[r²SCAN] Al3Ca3Ge2Pd (P31m), substitutional silicon impurity at the germanium site, on 1 of 6 sublattice sites: mean density of states in a window of roughly ±0.4 eV centred on EF = 0.357 states/eV per atom
[BEEF-vdW] Sr3PdP4 (Immm), Ca substituting for Sr (8-fold site), 1 in 12: mean density of states in a window of roughly ±0.4 eV centred on EF = 0.288 states/eV per atom
[HSE06] Hf3Zr4TiN8 (Cm), neutral N vacancy (site 8 of 8), 48-atom cell: mean density of states in a window of roughly ±0.4 eV centred on EF = 0.289 states/eV per atom
[rMS-RPBEl] BGeNb2 (P6_3/mmc), neutral germanium vacancy defect, 32-atom simulation cell (remark: doubtful): mean density of states in a window of roughly ±0.4 eV centred on EF = 0.513 states/eV per atom
[HSEsol+SOC] PtBiS (P213): mean density of states in a window of roughly ±0.4 eV centred on EF = 0.376 states/eV per atom
[PBEsol] AlAu4Mg2Sc (R-3m), neutral antisite scandium on the magnesium sublattice, 32-atom simulation cell: mean density of states in a window of roughly ±0.4 eV centred on EF = 0.383 states/eV per atom
[HSE06] Au2Ba5Rh (Pbam), neutral rhodium vacancy defect, 32-atom simulation cell: mean density of states in a window of roughly ±0.4 eV centred on EF = 0.648 states/eV per atom
[optB86b-vdW] AuCu7 (Fm-3m): mean density of states in a window of roughly ±0.4 eV centred on EF = 0.309 states/eV per atom